Relaxed structures from a DFT study of InAs (F-43m); in shear on (110) along [1-10]

They can include metastable forms, forms that only their symmetry keeps from distorting, and reference structures, such as a clean host or a free molecule. Many lattices were held, and may come from another functional.

The crystal (InAs), relaxed in r2SCAN with its shear strain held at 1.4% and its other strains free:
{"group": "F222", "cell": {"a": 6.067, "b": 6.11, "c": 6.153}, "sites": [["As", "4c", 0.25, 0.25, 0.25], ["In", "4a", 0, 0, 0]]}

The crystal (InAs), relaxed in r2SCAN with its shear strain held at 3.5% and its other strains free:
{"group": "C2", "cell": {"a": 5.999, "b": 6.118, "c": 4.317, "beta": 133.98}, "sites": [["As", "2b", 0, 0.7499, 0.5], ["In", "2a", 0, 0.0001, 0]]}

The crystal (InAs), relaxed in r2SCAN with its shear strain held at 7% and its other strains free:
{"group": "C2", "cell": {"a": 5.882, "b": 6.137, "c": 4.308, "beta": 132.92}, "sites": [["As", "2b", 0, 0.7498, 0.5], ["In", "2a", 0, 0.0002, 0]]}

The crystal (InAs), relaxed in r2SCAN with its shear strain held at 10.5% and its other strains free:
{"group": "C2", "cell": {"a": 5.759, "b": 6.17, "c": 4.293, "beta": 131.81}, "sites": [["As", "2b", 0, 0.7495, 0.5], ["In", "2a", 0, 0.0005, 0]]}

The crystal (InAs), relaxed in r2SCAN with its shear strain held at 14% and its other strains free:
{"group": "C2", "cell": {"a": 5.63, "b": 6.215, "c": 4.274, "beta": 130.68}, "sites": [["As", "2b", 0, 0.7493, 0.5], ["In", "2a", 0, 0.0007, 0]]}

The crystal (InAs), relaxed in r2SCAN with its shear strain held at 17.5% and its other strains free:
{"group": "C2", "cell": {"a": 5.497, "b": 6.267, "c": 4.252, "beta": 129.48}, "sites": [["As", "2b", 0, 0.7489, 0.5], ["In", "2a", 0, 0.0011, 0]]}

The crystal (InAs), relaxed in r2SCAN with its shear strain held at 21% and its other strains free:
{"group": "C2", "cell": {"a": 5.361, "b": 6.326, "c": 4.227, "beta": 128.26}, "sites": [["As", "2b", 0, 0.7486, 0.5], ["In", "2a", 0, 0.0014, 0]]}

The crystal (InAs), relaxed in r2SCAN with its shear strain held at 24.5% and its other strains free:
{"group": "C2", "cell": {"a": 5.221, "b": 6.389, "c": 4.199, "beta": 126.98}, "sites": [["As", "2b", 0, 0.7481, 0.5], ["In", "2a", 0, 0.0019, 0]]}

The crystal (InAs), relaxed in r2SCAN with its shear strain held at 28% and its other strains free:
{"group": "C2", "cell": {"a": 5.081, "b": 6.453, "c": 4.171, "beta": 125.65}, "sites": [["As", "2a", 0, 0.7476, 0], ["In", "2b", 0, 0.0024, 0.5]]}

The crystal (InAs), relaxed in r2SCAN with its shear strain held at 31.5% and its other strains free:
{"group": "C2", "cell": {"a": 4.94, "b": 6.518, "c": 4.142, "beta": 124.26}, "sites": [["As", "2a", 0, 0.7471, 0], ["In", "2b", 0, 0.0029, 0.5]]}

The crystal (InAs), relaxed in r2SCAN with its shear strain held at 35% and its other strains free:
{"group": "C2", "cell": {"a": 4.797, "b": 6.587, "c": 4.11, "beta": 122.78}, "sites": [["As", "2b", 0, 0.7464, 0.5], ["In", "2a", 0, 0.0036, 0]]}

The crystal (InAs), relaxed in r2SCAN with its shear strain held at 38.5% and its other strains free:
{"group": "C2", "cell": {"a": 4.652, "b": 6.657, "c": 4.076, "beta": 121.24}, "sites": [["As", "2b", 0, 0.7456, 0.5], ["In", "2a", 0, 0.0044, 0]]}

The crystal (InAs), relaxed in r2SCAN with its shear strain held at 45.5% and its other strains free:
{"group": "C2", "cell": {"a": 4.365, "b": 6.795, "c": 4.006, "beta": 117.87}, "sites": [["As", "2b", 0, 0.7435, 0.5], ["In", "2a", 0, 0.0065, 0]]}

The crystal (InAs), relaxed in r2SCAN with its shear strain held at 49% and its other strains free:
{"group": "C2", "cell": {"a": 4.229, "b": 6.861, "c": 3.97, "beta": 115.98}, "sites": [["As", "2a", 0, 0.742, 0], ["In", "2b", 0, 0.008, 0.5]]}

The crystal (InAs), relaxed in r2SCAN with its shear strain held at 52.5% and its other strains free:
{"group": "C2", "cell": {"a": 4.092, "b": 6.935, "c": 3.927, "beta": 113.92}, "sites": [["As", "2a", 0, 0.7403, 0], ["In", "2b", 0, 0.0097, 0.5]]}

The crystal (InAs), relaxed in r2SCAN with its shear strain held at 42% and its other strains free:
{"group": "C2", "cell": {"a": 4.508, "b": 6.726, "c": 4.042, "beta": 119.61}, "sites": [["As", "2b", 0, 0.7446, 0.5], ["In", "2a", 0, 0.0054, 0]]}

The crystal (InAs), relaxed in PBEsol with its shear strain held at 1.4% and its other strains free:
{"group": "F222", "cell": {"a": 6.044, "b": 6.087, "c": 6.13}, "sites": [["As", "4c", 0.25, 0.25, 0.25], ["In", "4a", 0, 0, 0]]}

The crystal (InAs), relaxed in PBEsol with its shear strain held at 3.5% and its other strains free:
{"group": "C2", "cell": {"a": 5.978, "b": 6.092, "c": 4.301, "beta": 133.98}, "sites": [["As", "2b", 0, 0.75, 0.5], ["In", "2a", 0, 0, 0]]}

The crystal (InAs), relaxed in PBEsol with its shear strain held at 7% and its other strains free:
{"group": "C2", "cell": {"a": 5.86, "b": 6.114, "c": 4.292, "beta": 132.92}, "sites": [["As", "2b", 0, 0.7498, 0.5], ["In", "2a", 0, 0.0002, 0]]}

The crystal (InAs), relaxed in PBEsol with its shear strain held at 10.5% and its other strains free:
{"group": "C2", "cell": {"a": 5.736, "b": 6.148, "c": 4.278, "beta": 131.84}, "sites": [["As", "2b", 0, 0.7496, 0.5], ["In", "2a", 0, 0.0004, 0]]}

The crystal (InAs), relaxed in PBEsol with its shear strain held at 14% and its other strains free:
{"group": "C2", "cell": {"a": 5.609, "b": 6.191, "c": 4.258, "beta": 130.68}, "sites": [["As", "2a", 0, 0.7493, 0], ["In", "2b", 0, 0.0007, 0.5]]}

The crystal (InAs), relaxed in PBEsol with its shear strain held at 17.5% and its other strains free:
{"group": "C2", "cell": {"a": 5.474, "b": 6.246, "c": 4.234, "beta": 129.49}, "sites": [["As", "2b", 0, 0.7489, 0.5], ["In", "2a", 0, 0.0011, 0]]}

The crystal (InAs), relaxed in PBEsol with its shear strain held at 21% and its other strains free:
{"group": "C2", "cell": {"a": 5.338, "b": 6.305, "c": 4.209, "beta": 128.26}, "sites": [["As", "2b", 0, 0.7485, 0.5], ["In", "2a", 0, 0.0015, 0]]}

The crystal (InAs), relaxed in PBEsol with its shear strain held at 24.5% and its other strains free:
{"group": "C2", "cell": {"a": 5.198, "b": 6.368, "c": 4.181, "beta": 126.99}, "sites": [["As", "2b", 0, 0.7481, 0.5], ["In", "2a", 0, 0.0019, 0]]}

The crystal (InAs), relaxed in PBEsol with its shear strain held at 28% and its other strains free:
{"group": "C2", "cell": {"a": 5.056, "b": 6.435, "c": 4.151, "beta": 125.64}, "sites": [["As", "2b", 0, 0.7475, 0.5], ["In", "2a", 0, 0.0025, 0]]}

The crystal (InAs), relaxed in PBEsol with its shear strain held at 35% and its other strains free:
{"group": "C2", "cell": {"a": 4.757, "b": 6.582, "c": 4.087, "beta": 122.86}, "sites": [["As", "2b", 0, 0.7464, 0.5], ["In", "2a", 0, 0.0036, 0]]}

The crystal (InAs), relaxed in PBEsol with its shear strain held at 38.5% and its other strains free:
{"group": "C2", "cell": {"a": 4.605, "b": 6.656, "c": 4.056, "beta": 121.39}, "sites": [["As", "2b", 0, 0.7457, 0.5], ["In", "2a", 0, 0.0043, 0]]}

The crystal (InAs), relaxed in PBEsol with its shear strain held at 31.5% and its other strains free:
{"group": "C2", "cell": {"a": 4.909, "b": 6.505, "c": 4.121, "beta": 124.28}, "sites": [["As", "2b", 0, 0.747, 0.5], ["In", "2a", 0, 0.003, 0]]}

The crystal (InAs), relaxed in RPBE with its shear strain held at 1.4% and its other strains free:
{"group": "F222", "cell": {"a": 6.212, "b": 6.255, "c": 6.299}, "sites": [["As", "4c", 0.25, 0.25, 0.25], ["In", "4a", 0, 0, 0]]}

The crystal (InAs), relaxed in RPBE with its shear strain held at 3.5% and its other strains free:
{"group": "C2", "cell": {"a": 6.144, "b": 6.26, "c": 4.421, "beta": 133.98}, "sites": [["As", "2b", 0, 0.75, 0.5], ["In", "2a", 0, 0, 0]]}

The crystal (InAs), relaxed in RPBE with its shear strain held at 7% and its other strains free:
{"group": "C2", "cell": {"a": 6.024, "b": 6.28, "c": 4.412, "beta": 132.92}, "sites": [["As", "2b", 0, 0.7498, 0.5], ["In", "2a", 0, 0.0002, 0]]}

The crystal (InAs), relaxed in RPBE with its shear strain held at 10.5% and its other strains free:
{"group": "C2", "cell": {"a": 5.901, "b": 6.311, "c": 4.398, "beta": 131.81}, "sites": [["As", "2b", 0, 0.7496, 0.5], ["In", "2a", 0, 0.0004, 0]]}

The crystal (InAs), relaxed in RPBE with its shear strain held at 14% and its other strains free:
{"group": "C2", "cell": {"a": 5.772, "b": 6.352, "c": 4.381, "beta": 130.67}, "sites": [["As", "2b", 0, 0.7494, 0.5], ["In", "2a", 0, 0.0006, 0]]}

The crystal (InAs), relaxed in RPBE with its shear strain held at 17.5% and its other strains free:
{"group": "C2", "cell": {"a": 5.638, "b": 6.401, "c": 4.358, "beta": 129.47}, "sites": [["As", "2b", 0, 0.749, 0.5], ["In", "2a", 0, 0.001, 0]]}

The crystal (InAs), relaxed in RPBE with its shear strain held at 21% and its other strains free:
{"group": "C2", "cell": {"a": 5.501, "b": 6.459, "c": 4.332, "beta": 128.22}, "sites": [["As", "2b", 0, 0.7486, 0.5], ["In", "2a", 0, 0.0014, 0]]}

The crystal (InAs), relaxed in RPBE with its shear strain held at 24.5% and its other strains free:
{"group": "C2", "cell": {"a": 5.363, "b": 6.518, "c": 4.304, "beta": 126.91}, "sites": [["As", "2b", 0, 0.7481, 0.5], ["In", "2a", 0, 0.0019, 0]]}

The crystal (InAs), relaxed in RPBE with its shear strain held at 28% and its other strains free:
{"group": "C2", "cell": {"a": 5.223, "b": 6.581, "c": 4.275, "beta": 125.55}, "sites": [["As", "2a", 0, 0.7475, 0], ["In", "2b", 0, 0.0025, 0.5]]}

The crystal (InAs), relaxed in RPBE with its shear strain held at 31.5% and its other strains free:
{"group": "C2", "cell": {"a": 5.08, "b": 6.65, "c": 4.243, "beta": 124.12}, "sites": [["As", "2b", 0, 0.7469, 0.5], ["In", "2a", 0, 0.0031, 0]]}

The crystal (InAs), relaxed in RPBE with its shear strain held at 35% and its other strains free:
{"group": "C2", "cell": {"a": 4.94, "b": 6.715, "c": 4.21, "beta": 122.6}, "sites": [["As", "2b", 0, 0.7462, 0.5], ["In", "2a", 0, 0.0038, 0]]}

The crystal (InAs), relaxed in RPBE with its shear strain held at 42% and its other strains free:
{"group": "C2", "cell": {"a": 4.643, "b": 6.858, "c": 4.133, "beta": 119.35}, "sites": [["As", "2b", 0, 0.7442, 0.5], ["In", "2a", 0, 0.0058, 0]]}

The crystal (InAs), relaxed in RPBE with its shear strain held at 45.5% and its other strains free:
{"group": "C2", "cell": {"a": 4.493, "b": 6.934, "c": 4.092, "beta": 117.58}, "sites": [["As", "2b", 0, 0.743, 0.5], ["In", "2a", 0, 0.007, 0]]}

The crystal (InAs), relaxed in RPBE with its shear strain held at 38.5% and its other strains free:
{"group": "C2", "cell": {"a": 4.792, "b": 6.786, "c": 4.172, "beta": 121.02}, "sites": [["As", "2b", 0, 0.7453, 0.5], ["In", "2a", 0, 0.0047, 0]]}
